Computed values

compound, symmetry, system, functional, remark, result
Na2SrCoO4, I-4, "(100) surface, 8.5 Å film", r²SCAN+rVV10, -, electron affinity 5.02 eV
epsilon-Ti2N, -, "titanium-site niobium, 1 in 16", r2SCAN, -, unit-cell parameter a 4.949 angstrom; lattice parameter c 3.028 angstrom; average distance from the dopant site to its 3 nearest neighbors 2.132 angstrom; atomic volume change ΔΩ/Ω0 0.734 %
Pd7Al3, C2/m, "(110) surface, 3.9 Å film", r²SCAN+D3(BJ), -, computed band gap 0.00 eV
Sc7Cl12, "R-3, no. 148", "scandium-site indium (6-fold site), 1 in 14", r2SCAN, -, N(E) within ~0.4 eV of EF 0.673 states/eV per atom
Ti4CO, I41md, -, r2SCAN, -, atomic volume 12.6 Å³/atom
Pt2YLa, "Amm2, no. 38", "(110) facet, 10.2 Å film", WC, -, N(E) within ~0.2 eV of EF 0.807 states/eV per atom
SnPb3S4, "P21/m, no. 11", "(010) facet, 10.3 Å film", PBEsol, -, electron affinity 3.80 eV
Hf5Zn3, P4/mmm, "(110) surface, 4.5 Å film", MACE-MPA-0 (machine-learned potential), -, surface energy 1.55 J/m²
NiCo2Fe, "R3m, no. 160", "(11-20) facet, 4.9 Å film", BLYP, doubtful: it includes the strain energy of another functional's geometry, surface energy 2.03 J/m²
As2Se3, -, "arsenic-site silicon (6-fold site) in a sheet, 6.25% Si", PBEsol+D3(BJ), doubtful, work function Φ 4.50 eV
VSc3O6, "R3, no. 146", -, r2SCAN, -, atomic volume 11.3 Å³/atom
ZnLaSi, "I41md, no. 109", "neutral missing silicon atom, 30-atom cell", BEEF-vdW, -, N(E) within ~0.4 eV of EF 0.667 states/eV per atom
VSe2, "P-6m2, no. 187", -, HSE06+D3, -, computed band gap 0.66 eV
InRh8, "I4/mmm, no. 139", -, LDA, -, atomic volume 13.9 Å³/atom
Cu3Ir2Mo3, "R32, no. 155", "neutral missing iridium atom, 32-atom cell", PBEsol, -, N(E) within ~0.4 eV of EF 0.725 states/eV per atom
Y2ZrSb3, I4/mmm, "P substituting for Sb (next to 2 Y and 4 Zr), 1 in 15", HSE06, -, substitution energy E_sub -1.37 eV